Calculated properties

1. NaLuCl4 in Pbcn: r²SCAN+rVV10 and r²SCAN band center of the strongest IR absorption 182 1/cm, absolute infrared intensity of the most intense band 153 km/mol, combined IR intensity of all vibrational modes 855 km/mol, highest polar longitudinal optical phonon frequency 305 1/cm
2. GaNbP2O12S in Cc, no. 9: r²SCAN largest electronic linear electro-optic coefficient r^el 1.56 pm/V